Calculated properties

Formula, Theory, Smallest bond length between Zn of the adsorbate and Rh of the surface [Å], Length of the Zn–C bond in the adsorbed state [Å], Length of the C–H bond in the adsorbed state [Å], r(C–C) within the adsorbate [Å]
Zn(C2H5)* on Rh(111), rev-vdW-DF2, 2.59, 1.98, 1.10, 1.53